First-principles data

crystal  symmetry  case  functional  volume per atom [Å3/atom]
orthorhombic Ca2Mg2HfScGe4  Amm2  (001) biaxial strain, ε = -0.8%  PET-MAD-S 1.6 (machine-learned potential)  20.8
trigonal ordered Cd0.5Zn0.5Te  P3m1  -  PBEsol+D3(BJ)  30.5
rhombohedral Sr3CdIrO6  R-3c  (0001) biaxial strain, ε = -1.6%  LDA  13.2
tetragonal Ti2Ag  I4/mmm  under 4.5 GPa  LDA  15.5
tetragonal Ca4PSbO  I4mm  (001) biaxial strain, ε = +0.8%  PBEsol  23.5
Ta4Nb4SiCN4  C222  -  PBEsol  12.8
Rb6PbO5  I4mm  -  MACE-MPA-0 (machine-learned potential)  22.5
trigonal ordered WS1.75Se0.25  P3m1  -  PBE+D3(BJ)  17.7
monoclinic Ba4ScNbSe8  C2/m  -  PET-MAD-S 1.6 (machine-learned potential)  30.6
rhombohedral Si2VMo2N5  R3m  uniaxially strained by -0.75% along [0001]  PBEsol  8.7
cubic ordered Ba0.5Sr0.5Ti0.5Zr0.5O3  F-43m  (001) biaxial strain, ε = -2.4%  PBE  13.4
tetragonal Li2MgSb  P4/mmm  -  PBE+D3(BJ)  18.4